{"compound": "BaIrRh2In4", "space_group": "R-3m", "method": "r2SCAN+SOC", "DOS within ~0.2 eV of E_F [states/eV per atom]": 0.516}
{"compound": "NbPdSi", "space_group": "Pnma", "system": "(110)-oriented surface, 4.9 Å film", "method": "DFT (PBEsol)", "DOS within ~0.2 eV of E_F [states/eV per atom]": 0.696}
{"compound": "Ru", "space_group": "Fm-3m", "system": "(110) surface, 8.0 Å film", "method": "r2SCAN meta-GGA", "DOS within ~0.2 eV of E_F [states/eV per atom]": 1.070}
{"compound": "HfAgZn", "space_group": "P4/nmm", "method": "DFT (PBEsol)", "DOS within ~0.2 eV of E_F [states/eV per atom]": 0.503}